Within rev-vdW-DF2, the band of the C-C stretch of CH3 bonded to C (mixed with the N-C stretch of CH2 bonded to C and N; rock of CH3 bonded to C; the lower in wavenumber of 2 such; one mode per cell) at the reacting site before the step O-Hf(NEtMe)(OH)2* + H2O → O-Hf(OH)3* + HNEtMe (earlier: Hf(NEtMe)4 binds at O-H and loses NEtMe as HNEtMe, then H2O replaces the grafted group's NEtMe with OH, releasing HNEtMe (twice)) on α-cristobalite SiO2(101) with 4.9 single silanols per nm² (1.6 nm² cell) (remark: such values missed their lab check in r2SCAN+rVV10) is found to have a vibrational frequency in the harmonic approximation of 879 cm^-1.